First-principles data

decomposition of surface-bound IrH(PF$_3$)$_4$ to surface-bound Ir(PF$_3$)$_4$ and H on Ir(111) with 5.6 coadsorbed CO per nm², 1.61 nm² cell
functional: harmonic transition-state theory on optB88-vdW//rev-vdW-DF2
remark: the same calculation in rev-vdW-DF2 missed its lab check on clean surfaces' barriers; the barrier may be too high, as the path starts above the reactants' lowest state; may be too fast, as any rise to the separated fragments isn't counted
log10 of the reaction probability per collision from the gas (300 °C, if the layer doesn't block it): -9.1

H abstraction from Si$_2$H$_6$* forming SiH$_3$SiH$_2$* and H* on Ru(0001) functionalized with 2.5 acac per nm², 1.59 nm² cell, acac: acetylacetonate
functional: harmonic transition-state theory on RPBE//rev-vdW-DF2
remark: any barrier to entering the layer is left out
log10 of the reaction probability per collision from the gas (300 °C, if the layer doesn't block it): 0.0